Relaxed structures from a DFT study of these cases:
- an S vacancy with added F near the interface of h-BN on monolayer MoS2
- an S vacancy near the interface of h-BN on monolayer MoS2

They can include metastable forms and reference structures, such as a clean host or a free molecule. Learned potentials proposed many of the starting structures, and made any amorphous part.

A periodic cell (B126FMo26N126S52, net moment 1 μB), relaxed in HSE06+D3(BJ):
331
Lattice="11.4384 0 0 0 19.8119 0 0 0 16.3476" pbc="T T T"
S 1.871 0.322 1.512
S 10.226 1.079 1.497
S 7.141 1.848 1.518
S 4.069 2.61 1.526
S 1.004 3.371 1.51
S 9.332 4.139 1.511
S 6.259 4.893 1.53
S 3.191 5.653 1.528
S 0.11 6.415 1.524
S 8.459 7.177 1.528
S 5.383 7.932 1.531
S 2.308 8.69 1.529
S 10.665 9.453 1.529
S 7.583 10.211 1.53
S 4.505 10.966 1.527
S 1.424 11.723 1.523
S 9.782 12.488 1.526
S 6.708 13.246 1.523
S 3.626 14.005 1.514
S 0.539 14.761 1.504
S 8.906 15.535 1.513
S 5.832 16.29 1.501
S 2.76 17.076 1.497
S 11.105 17.836 1.493
S 8.029 18.601 1.494
S 4.942 19.381 1.505
Mo 8.469 0.566 3.033
Mo 5.389 1.335 3.05
Mo 2.309 2.09 3.05
Mo 10.668 2.866 3.019
Mo 1.864 13.507 3.045
Mo 10.221 14.273 3.048
Mo 7.15 15.032 3.045
Mo 4.068 15.797 3.032
Mo 0.995 16.553 3.009
Mo 9.347 17.328 3.029
Mo 6.257 18.085 3.011
Mo 3.188 18.858 3.035
Mo 0.104 19.616 3.03
Mo 7.582 3.617 3.054
Mo 4.505 4.381 3.062
Mo 1.429 5.141 3.054
Mo 9.784 5.904 3.054
Mo 6.703 6.665 3.064
Mo 3.626 7.425 3.065
Mo 0.548 8.186 3.062
Mo 8.904 8.947 3.064
Mo 5.825 9.705 3.065
Mo 2.746 10.465 3.061
Mo 11.105 11.227 3.06
Mo 8.025 11.987 3.061
Mo 4.945 12.747 3.054
S 10.235 1.102 4.536
S 11.129 17.813 4.529
S 7.999 18.589 4.53
S 1.863 0.307 4.573
S 7.153 1.831 4.582
S 4.066 2.596 4.588
S 0.981 3.357 4.574
S 9.351 4.117 4.576
S 6.265 4.883 4.594
S 3.183 5.646 4.596
S 0.107 6.405 4.59
S 8.466 7.169 4.595
S 5.384 7.932 4.6
S 2.306 8.693 4.598
S 10.667 9.455 4.596
S 7.585 10.215 4.598
S 4.504 10.975 4.595
S 1.426 11.739 4.59
S 9.785 12.502 4.59
S 6.705 13.261 4.587
S 3.623 14.024 4.575
S 0.548 14.791 4.566
S 8.908 15.554 4.577
S 5.827 16.314 4.561
S 2.744 17.07 4.555
S 4.952 19.355 4.563
F 9.778 19.091 6.269
B 9.771 19.081 7.745
N 3.78 1.157 7.944
B 4.05 2.571 7.923
N 5.411 3.046 7.927
N 2.961 3.516 7.91
B 5.684 4.457 7.921
B 3.231 4.928 7.896
B 0.778 5.397 7.949
N 4.593 5.402 7.885
N 2.14 5.872 7.905
B 7.317 6.342 7.943
B 4.866 6.815 7.876
B 2.412 7.285 7.882
N 6.228 7.286 7.895
N 3.775 7.758 7.853
B 11.4 7.755 7.93
N 1.323 8.229 7.889
B 8.95 8.227 7.932
B 6.499 8.7 7.881
N 10.311 8.699 7.922
B 4.047 9.173 7.851
N 7.861 9.17 7.896
B 1.596 9.643 7.869
N 5.41 9.644 7.853
N 2.958 10.117 7.852
B 10.584 10.114 7.887
N 0.508 10.586 7.871
B 8.133 10.586 7.881
B 5.682 11.06 7.874
N 9.495 11.056 7.874
B 3.231 11.533 7.883
N 7.043 11.529 7.878
B 0.781 12.003 7.886
N 4.593 12.003 7.894
N 2.143 12.475 7.902
B 9.768 12.473 7.889
B 7.316 12.946 7.911
N 11.131 12.943 7.896
B 4.865 13.42 7.939
N 8.678 13.413 7.911
B 2.415 13.893 7.945
N 6.226 13.887 7.947
B 11.402 14.361 7.948
B 4.87 0.213 7.977
B 2.418 0.683 7.989
N 6.224 0.688 8.005
N 1.334 1.631 8.002
B 6.501 2.099 7.987
N 10.314 2.098 8.026
N 7.858 2.577 8.024
B 1.599 3.041 7.958
B 10.584 3.504 8
N 0.508 3.985 7.968
B 8.133 3.984 7.998
N 9.496 4.457 8.002
N 7.044 4.931 7.955
B 9.767 5.868 7.985
N 11.128 6.343 7.967
N 8.678 6.814 7.968
N 3.778 14.362 7.968
N 1.327 14.833 7.96
B 8.952 14.831 7.973
B 6.502 15.304 7.987
N 10.314 15.295 7.992
B 4.051 15.78 7.989
N 7.86 15.767 8.012
N 5.413 16.248 7.995
B 1.594 16.255 7.992
N 2.962 16.721 7.997
B 10.575 16.722 8.044
N 0.51 17.192 8.018
B 5.694 17.667 7.999
B 3.238 18.138 8.002
N 7.049 18.136 8.019
N 4.599 18.608 7.985
N 2.154 19.081 8.022
N 8.663 0.227 8.106
B 11.408 1.144 8.053
B 8.945 1.617 8.062
B 8.149 17.189 8.051
N 9.494 17.639 8.096
B 0.781 18.619 8.058
B 7.328 19.561 8.052
N 11.156 19.559 8.108
B 2.144 5.872 11.248
N 7.319 6.345 11.248
B 11.132 6.344 11.247
N 4.868 6.816 11.243
B 8.681 6.816 11.244
N 2.417 7.288 11.24
B 6.23 7.287 11.241
B 3.779 7.759 11.237
N 11.405 7.76 11.239
B 1.328 8.231 11.236
N 8.953 8.232 11.239
N 6.502 8.703 11.236
B 10.315 8.703 11.237
N 4.051 9.175 11.234
B 7.864 9.175 11.236
N 1.6 9.647 11.235
B 5.413 9.647 11.235
B 2.962 10.118 11.234
N 10.587 10.119 11.238
B 0.511 10.591 11.237
N 8.136 10.59 11.239
N 5.685 11.061 11.238
B 9.498 11.063 11.241
N 3.234 11.533 11.238
B 7.047 11.534 11.241
N 0.783 12.005 11.244
B 4.596 12.006 11.24
B 2.145 12.477 11.243
N 4.868 13.42 11.249
N 4.867 0.212 11.292
B 8.682 0.21 11.293
N 2.416 0.684 11.293
B 6.23 0.682 11.291
B 3.778 1.154 11.286
N 11.404 1.156 11.301
B 1.326 1.626 11.288
N 8.953 1.628 11.3
N 6.501 2.099 11.289
B 10.314 2.097 11.29
N 4.05 2.571 11.279
B 7.864 2.569 11.284
N 1.6 3.042 11.278
B 5.413 3.041 11.274
B 2.961 3.513 11.269
N 10.587 3.515 11.279
B 0.51 3.985 11.268
N 8.136 3.986 11.273
N 5.685 4.457 11.263
B 9.498 4.457 11.266
N 3.234 4.929 11.257
B 7.047 4.928 11.259
N 0.783 5.401 11.255
B 4.596 5.4 11.252
N 9.77 5.873 11.252
N 9.77 12.477 11.252
N 7.319 12.948 11.252
B 11.132 12.95 11.253
B 8.681 13.422 11.259
N 2.417 13.891 11.254
B 6.23 13.893 11.255
B 3.778 14.364 11.254
N 11.404 14.363 11.268
B 1.327 14.836 11.265
N 8.953 14.835 11.277
N 6.502 15.306 11.271
B 10.315 15.309 11.277
N 4.05 15.778 11.267
B 7.864 15.78 11.279
N 1.599 16.25 11.28
B 5.412 16.251 11.273
B 2.961 16.722 11.275
N 10.587 16.721 11.296
B 0.509 17.194 11.289
N 8.135 17.193 11.298
N 5.684 17.665 11.287
B 9.498 17.668 11.29
N 3.233 18.137 11.287
B 7.047 18.137 11.292
N 0.782 18.608 11.302
B 4.595 18.608 11.286
B 2.143 19.08 11.29
N 9.77 19.08 11.314
N 7.318 19.552 11.304
B 11.129 19.551 11.293
B 10.587 3.516 14.542
B 8.137 3.987 14.542
N 9.498 4.459 14.51
B 0.782 5.403 14.54
B 9.77 5.873 14.5
B 7.32 6.345 14.54
N 11.131 6.346 14.509
N 8.681 6.816 14.509
B 11.403 7.76 14.538
B 8.953 8.231 14.537
N 10.314 8.703 14.545
B 4.868 13.422 14.536
B 2.418 13.893 14.535
N 6.229 13.894 14.547
N 3.779 14.365 14.507
N 1.329 14.836 14.546
B 6.501 15.309 14.542
B 4.051 15.78 14.501
B 1.601 16.251 14.542
N 5.412 16.252 14.514
N 2.962 16.723 14.514
B 5.684 17.666 14.549
B 3.234 18.137 14.548
B 4.868 0.212 14.6
N 8.681 0.214 14.631
B 2.417 0.684 14.608
N 6.229 0.685 14.617
N 3.778 1.156 14.621
B 11.404 1.157 14.608
N 1.327 1.629 14.613
B 8.954 1.629 14.597
B 6.503 2.1 14.606
N 10.315 2.102 14.585
B 4.051 2.572 14.621
N 7.865 2.573 14.584
B 1.599 3.045 14.592
N 5.414 3.044 14.615
N 2.961 3.516 14.613
N 0.51 3.988 14.551
B 5.686 4.459 14.59
B 3.233 4.931 14.6
N 7.048 4.93 14.55
N 4.596 5.402 14.605
N 2.143 5.874 14.578
B 4.869 6.817 14.599
B 2.416 7.289 14.589
N 6.231 7.288 14.578
N 3.778 7.76 14.616
N 1.326 8.232 14.577
B 6.502 8.703 14.587
B 4.051 9.176 14.614
N 7.864 9.174 14.573
B 1.599 9.647 14.595
N 5.413 9.647 14.613
N 2.961 10.12 14.612
B 10.587 10.118 14.582
N 0.51 10.59 14.597
B 8.136 10.59 14.593
B 5.685 11.063 14.595
N 9.497 11.062 14.602
B 3.234 11.535 14.584
N 7.046 11.535 14.598
B 0.784 12.006 14.591
N 4.596 12.007 14.574
N 2.145 12.478 14.57
B 9.77 12.478 14.609
N 11.133 12.949 14.603
B 7.318 12.95 14.584
N 8.68 13.422 14.607
B 11.405 14.365 14.585
B 8.953 14.837 14.6
N 10.315 15.308 14.607
N 7.862 15.78 14.583
B 10.588 16.723 14.606
N 0.512 17.194 14.587
B 8.135 17.195 14.599
N 9.498 17.666 14.63
N 7.045 18.138 14.592
B 0.783 18.609 14.599
N 4.595 18.609 14.561
N 2.145 19.081 14.589
B 9.77 19.082 14.629
B 7.319 19.553 14.611
N 11.133 19.553 14.631

A periodic cell (B126Mo26N126S52), relaxed in r2SCAN+rVV10:
330
Lattice="11.4384 0 0 0 19.8119 0 0 0 16.3476" pbc="T T T"
S 4.954 0.415 1.537
S 1.877 1.177 1.537
S 10.234 1.94 1.537
S 7.152 2.703 1.537
S 4.076 3.464 1.537
S 0.998 4.227 1.537
S 9.354 4.989 1.537
S 6.274 5.749 1.537
S 3.196 6.511 1.537
S 0.116 7.274 1.537
S 8.475 8.034 1.537
S 5.395 8.794 1.537
S 2.313 9.559 1.537
S 10.673 10.321 1.537
S 7.597 11.082 1.537
S 4.515 11.846 1.537
S 1.433 12.609 1.537
S 9.795 13.37 1.537
S 6.717 14.133 1.537
S 3.635 14.895 1.537
S 0.555 15.654 1.537
S 8.915 16.417 1.537
S 5.835 17.18 1.537
S 2.756 17.94 1.537
S 11.114 18.701 1.537
S 8.032 19.465 1.537
Mo 0.116 0.668 3.093
Mo 8.473 1.432 3.093
Mo 5.394 2.194 3.093
Mo 2.317 2.956 3.093
Mo 10.675 3.719 3.093
Mo 7.594 4.48 3.093
Mo 4.515 5.241 3.093
Mo 1.437 6.004 3.093
Mo 9.795 6.765 3.093
Mo 6.714 7.526 3.093
Mo 3.634 8.288 3.093
Mo 0.555 9.052 3.093
Mo 8.915 9.812 3.093
Mo 5.835 10.574 3.093
Mo 2.754 11.338 3.093
Mo 11.113 12.1 3.093
Mo 8.036 12.862 3.093
Mo 4.956 13.624 3.093
Mo 1.875 14.386 3.093
Mo 10.235 15.147 3.093
Mo 7.156 15.91 3.093
Mo 4.075 16.671 3.093
Mo 0.995 17.431 3.093
Mo 9.354 18.194 3.093
Mo 6.274 18.958 3.093
Mo 3.196 19.718 3.093
S 4.954 0.415 4.648
S 1.877 1.176 4.648
S 10.234 1.94 4.648
S 7.152 2.703 4.649
S 4.076 3.464 4.649
S 0.998 4.227 4.649
S 9.354 4.989 4.649
S 6.274 5.748 4.649
S 3.196 6.511 4.649
S 0.116 7.274 4.648
S 8.475 8.034 4.649
S 5.394 8.794 4.649
S 2.313 9.559 4.649
S 10.674 10.321 4.649
S 7.596 11.082 4.649
S 4.515 11.846 4.649
S 1.433 12.609 4.649
S 9.795 13.37 4.649
S 6.717 14.133 4.649
S 3.635 14.895 4.648
S 0.555 15.655 4.649
S 8.915 16.417 4.649
S 5.835 17.18 4.648
S 2.756 17.94 4.648
S 11.114 18.7 4.648
S 8.032 19.465 4.648
N 4.59 5.125 7.94
N 10.31 15.031 7.94
B 2.411 0.409 8.011
N 6.226 0.408 7.981
N 3.773 0.88 7.981
N 1.322 1.352 8.049
B 6.498 1.823 7.986
B 4.045 2.295 7.971
N 7.86 2.294 8.021
B 1.594 2.766 8.025
N 5.408 2.766 7.957
N 2.955 3.238 7.98
N 0.504 3.709 8.035
B 8.132 3.709 8.004
B 5.68 4.181 7.95
N 9.493 4.181 8.024
B 3.228 4.653 7.961
N 7.042 4.653 7.963
B 0.777 5.124 7.994
N 2.139 5.597 7.968
B 9.765 5.596 7.99
B 7.314 6.069 7.966
N 11.126 6.068 7.981
B 4.863 6.541 7.964
N 8.676 6.54 7.97
B 2.412 7.012 7.973
N 6.225 7.013 7.972
N 3.774 7.485 7.985
B 11.399 7.483 7.968
N 1.323 7.956 7.975
B 8.947 7.956 7.973
B 6.497 8.428 8.008
N 10.31 8.427 7.963
B 4.047 8.9 8.027
N 7.858 8.9 8
B 1.596 9.371 7.997
N 5.408 9.371 8.049
N 2.957 9.842 8.038
B 10.582 9.843 7.971
N 0.506 10.314 7.982
B 8.13 10.315 8.011
N 9.492 10.786 7.981
N 7.041 11.258 8.049
B 0.779 11.729 7.986
N 2.14 12.2 8.021
B 9.764 12.201 7.971
B 7.313 12.672 8.024
N 11.127 12.672 7.957
N 8.674 13.144 7.98
B 2.412 13.615 8.004
N 6.224 13.616 8.035
N 3.773 14.087 8.024
B 11.399 14.087 7.95
N 1.323 14.559 7.963
B 8.947 14.559 7.96
B 6.496 15.03 7.994
B 4.045 15.502 7.99
N 7.858 15.503 7.968
B 1.595 15.975 7.966
N 5.407 15.974 7.981
N 2.956 16.446 7.97
B 10.582 16.447 7.963
N 0.506 16.919 7.972
B 8.131 16.918 7.973
B 5.68 17.389 7.967
N 9.493 17.391 7.985
B 3.228 17.862 7.973
N 7.042 17.862 7.975
B 0.777 18.334 8.008
N 4.59 18.333 7.962
N 2.139 18.806 8
B 9.766 18.806 8.027
B 7.315 19.277 7.997
N 11.127 19.277 8.049
B 4.863 19.749 7.971
N 8.677 19.748 8.038
B 11.399 0.88 8.066
B 8.949 1.351 8.051
N 10.31 1.823 8.079
B 10.582 3.237 8.051
B 5.68 10.786 8.066
B 3.23 11.257 8.051
N 4.59 11.729 8.079
B 4.862 13.143 8.051
N 2.412 0.408 11.267
B 6.224 0.408 11.267
B 3.773 0.88 11.267
N 11.399 0.88 11.267
B 1.322 1.352 11.267
N 8.948 1.352 11.267
N 6.496 1.823 11.267
B 10.309 1.823 11.267
N 4.046 2.295 11.267
B 7.858 2.295 11.267
N 1.595 2.767 11.267
B 5.407 2.767 11.267
B 2.956 3.239 11.267
N 10.582 3.239 11.267
B 0.505 3.71 11.267
N 8.131 3.71 11.267
N 5.68 4.182 11.267
B 9.493 4.182 11.267
N 3.229 4.654 11.267
B 7.042 4.654 11.267
N 0.778 5.126 11.267
B 4.59 5.125 11.267
B 2.139 5.597 11.267
N 9.765 5.597 11.267
N 7.314 6.069 11.267
B 11.127 6.069 11.267
N 4.863 6.54 11.267
B 8.676 6.54 11.267
N 2.412 7.012 11.267
B 6.224 7.012 11.267
B 3.773 7.484 11.267
N 11.399 7.484 11.267
B 1.322 7.956 11.267
N 8.948 7.956 11.267
N 6.497 8.427 11.267
B 10.31 8.427 11.267
N 4.046 8.899 11.267
B 7.859 8.899 11.267
N 1.594 9.371 11.267
B 5.407 9.371 11.267
B 2.956 9.842 11.267
N 10.582 9.842 11.267
B 0.505 10.314 11.267
N 8.131 10.314 11.267
N 5.68 10.786 11.267
B 9.492 10.786 11.267
N 3.228 11.258 11.267
B 7.042 11.258 11.267
N 0.777 11.729 11.267
B 4.59 11.729 11.267
B 2.139 12.201 11.267
N 9.765 12.201 11.267
N 7.314 12.673 11.267
B 11.127 12.673 11.267
N 4.863 13.145 11.267
B 8.675 13.145 11.267
N 2.412 13.616 11.267
B 6.224 13.616 11.267
B 3.773 14.088 11.267
N 11.399 14.088 11.267
B 1.322 14.559 11.267
N 8.948 14.56 11.267
N 6.497 15.032 11.267
B 10.31 15.031 11.267
N 4.046 15.503 11.267
B 7.859 15.503 11.266
N 1.595 15.975 11.267
B 5.407 15.975 11.267
B 2.956 16.446 11.267
N 10.582 16.446 11.266
B 0.505 16.918 11.267
N 8.131 16.918 11.266
N 5.68 17.39 11.266
B 9.493 17.39 11.266
N 3.229 17.861 11.267
B 7.041 17.862 11.266
N 0.778 18.333 11.267
B 4.59 18.333 11.267
B 2.139 18.805 11.267
N 9.765 18.805 11.266
N 7.314 19.277 11.266
B 11.127 19.277 11.267
N 4.863 19.748 11.267
B 8.675 19.748 11.266
B 2.41 0.409 14.523
B 11.398 0.88 14.467
N 1.321 1.352 14.484
B 8.948 1.351 14.482
B 6.497 1.823 14.547
N 10.309 1.823 14.454
N 7.859 2.294 14.512
B 1.593 2.767 14.509
B 10.581 3.238 14.482
N 0.504 3.71 14.498
B 8.131 3.709 14.529
N 9.492 4.181 14.509
B 0.776 5.124 14.539
B 9.764 5.596 14.543
N 3.774 7.485 14.548
B 6.496 8.429 14.525
B 4.046 8.9 14.506
N 7.858 8.9 14.533
B 1.596 9.371 14.536
N 5.407 9.372 14.485
N 2.957 9.843 14.495
B 8.129 10.315 14.523
B 5.679 10.786 14.467
B 3.229 11.257 14.482
N 7.04 11.258 14.484
B 0.778 11.729 14.547
N 4.59 11.729 14.454
N 2.14 12.2 14.512
B 7.312 12.673 14.508
B 4.862 13.144 14.482
B 2.412 13.615 14.529
N 6.223 13.616 14.498
N 3.773 14.087 14.509
B 6.496 15.03 14.539
B 4.045 15.502 14.543
N 9.493 17.391 14.548
B 0.777 18.335 14.525
N 2.138 18.806 14.533
B 9.765 18.806 14.506
B 7.315 19.277 14.536
N 11.127 19.278 14.484
N 8.676 19.749 14.495
N 6.225 0.408 14.552
N 3.772 0.88 14.552
B 4.045 2.295 14.563
N 5.407 2.766 14.576
N 2.955 3.238 14.553
B 5.68 4.182 14.583
B 3.228 4.653 14.573
N 7.042 4.653 14.57
N 4.59 5.126 14.593
N 2.138 5.597 14.565
B 7.313 6.069 14.568
N 11.126 6.068 14.552
B 4.862 6.541 14.57
N 8.675 6.54 14.563
B 2.412 7.013 14.56
N 6.224 7.013 14.561
B 11.399 7.484 14.566
N 1.322 7.956 14.559
B 8.947 7.956 14.56
N 10.309 8.428 14.571
B 10.582 9.843 14.563
N 0.506 10.314 14.552
N 9.491 10.786 14.552
B 9.764 12.201 14.562
N 11.126 12.672 14.576
N 8.674 13.144 14.553
B 11.399 14.088 14.583
N 1.323 14.559 14.57
B 8.947 14.559 14.572
N 10.309 15.032 14.593
N 7.857 15.503 14.565
B 1.594 15.975 14.567
N 5.407 15.974 14.552
N 2.956 16.446 14.563
B 10.582 16.447 14.569
N 0.505 16.919 14.561
B 8.131 16.918 14.559
B 5.679 17.39 14.566
B 3.228 17.862 14.56
N 7.042 17.862 14.558
N 4.59 18.334 14.571
B 4.862 19.749 14.563
